Simulation summary

According to PET-OMAD-S (machine-learned potential), hexagonal TaNb2C3 [P-62c] has a shear modulus (Hill average) of 118.4 GPa, a Young's modulus (Hill average) of 309.5 GPa, a highest zone-centre vibration of the computed cell of 765.0 cm⁻¹, a Poisson's ratio (Hill average) of 0.307, a longitudinal speed of sound in a polycrystal of 6.759 km/s and a transverse speed of sound in a polycrystal of 3.564 km/s.
According to PET-OMat-S (machine-learned potential), monoclinic WGeSi [C2/c] has a shear modulus (Hill average) of 73.04 GPa, a Young's modulus (Hill average) of 193.6 GPa, a Poisson's ratio (Hill average) of 0.325, a longitudinal speed of sound in a polycrystal of 5.105 km/s, a transverse speed of sound in a polycrystal of 2.598 km/s and an elastic Debye temperature of 355.0 K.
According to DFT (PBEsol), tetragonal Al2CS [I-42d] has a shear modulus (Hill average) of 67.12 GPa, a Young's modulus (Hill average) of 169.0 GPa, an elastic constant C11 of 174.4 GPa, an elastic constant C12 of 85.62 GPa and an elastic constant C13 of 90.47 GPa.
According to PET-OMat-S (machine-learned potential), Ta2Nb [P4/nmm] has a shear modulus (Hill average) of 16.07 GPa, a Young's modulus (Hill average) of 46.82 GPa, an elastic constant C11 of 226.1 GPa, an elastic constant C12 of 158.3 GPa, an elastic constant C13 of 157.8 GPa and an elastic constant C33 of 227.0 GPa.